{"compound": "α-vanadium(V) oxide", "space_group": "No. 59", "system": "under biaxial strain of +1.5% in the (100) plane", "method": "DFT-LDA", "remark": "doubtful: it relaxed to a cell whose proportions differ from the given one's by over 8%", "hole effective mass (harmonic mean over directions) [m0]": 1.892, "E_strained − E_unstrained [meV/atom]": 2.519, "average in-plane stress (tensile positive) [GPa]": 2.439}
{"compound": "In3GaO6", "space_group": "R3", "system": "+1.5% biaxial strain in the (0001) plane", "method": "GGA-PBEsol", "remark": "doubtful", "hole effective mass (harmonic mean over directions) [m0]": 2.648}
{"compound": "ordered W0.75Mo0.25S2", "space_group": "No. 44", "system": "+1.5% shear, axes [100] and [010]", "method": "PBE+D3(BJ)", "hole effective mass (harmonic mean over directions) [m0]": 0.658, "E_strained − E_unstrained [meV/atom]": 0.266, "τ [GPa]": 0.326}
{"compound": "Mg2CdZnO4", "space_group": "Pm", "method": "AM05", "remark": "doubtful", "hole effective mass (harmonic mean over directions) [m0]": 0.730}
{"compound": "K2S", "space_group": "Pnma", "method": "GGA-PBEsol", "hole effective mass (harmonic mean over directions) [m0]": 1.886}
{"compound": "CdAl2Se2Te2", "space_group": "C2", "system": "-1.5% biaxial strain in the (001) plane", "method": "GGA-PBEsol", "hole effective mass (harmonic mean over directions) [m0]": 0.296, "E_strained − E_unstrained [meV/atom]": 3.027, "average in-plane stress (tensile positive) [GPa]": -1.092}
{"compound": "Mg2Zn2TeSe3", "space_group": "Fmm2", "system": "+1.5% biaxial strain in the (001) plane, other dimensions held", "method": "GGA-PBE", "hole effective mass (harmonic mean over directions) [m0]": 0.342, "E_strained − E_unstrained [meV/atom]": 3.478, "average in-plane stress (tensile positive) [GPa]": 1.422}
{"compound": "ordered ZnS0.5Se0.5", "space_group": "No. 156", "system": "under biaxial strain of +1.6% in the (0001) plane", "method": "r²SCAN", "hole effective mass (harmonic mean over directions) [m0]": 0.400, "E_strained − E_unstrained [meV/atom]": 4.676, "average in-plane stress (tensile positive) [GPa]": 2.189}
{"compound": "ordered In0.75Ga0.25Te0.5Se0.5", "system": "free-standing 2D crystal, +2% in-plane uniaxial strain perpendicular to the shortest lattice vector", "method": "GGA-PBEsol", "hole effective mass (harmonic mean over directions) [m0]": 0.230, "E_strained − E_unstrained [meV/atom]": 1.765, "uniaxial stress as force per unit width (positive for tension) [N/m]": 0.925}
{"compound": "LiScHfZrO6", "space_group": "No. 82", "method": "RPBE", "hole effective mass (harmonic mean over directions) [m0]": 1.292}
{"compound": "GaAlO3", "space_group": "No. 8", "method": "GGA-PBEsol", "hole effective mass (harmonic mean over directions) [m0]": 3.778}
{"compound": "GaB3N3As", "space_group": "No. 8", "system": "pressure: 4 GPa", "method": "DFT-LDA", "remark": "doubtful", "hole effective mass (harmonic mean over directions) [m0]": 0.391}
{"compound": "CuPt-ordered InGaP2", "space_group": "R3m", "system": "+3% biaxial strain in the (0001) plane, other dimensions held", "method": "PBE+D3(BJ)", "hole effective mass (harmonic mean over directions) [m0]": 0.188, "E_strained − E_unstrained [meV/atom]": 20.81, "average in-plane stress (tensile positive) [GPa]": 4.505}
{"compound": "ordered Mg0.5Cd0.5In0.5Ga1.5O4", "space_group": "No. 160", "method": "DFT-LDA", "remark": "doubtful", "hole effective mass (harmonic mean over directions) [m0]": 3.359}
{"compound": "ordered Ge0.25Si0.75O2", "space_group": "No. 12", "method": "r²SCAN", "hole effective mass (harmonic mean over directions) [m0]": 1.265}
{"compound": "Ga2ScIn3N6", "space_group": "C2", "method": "GGA-PBEsol", "hole effective mass (harmonic mean over directions) [m0]": 0.610}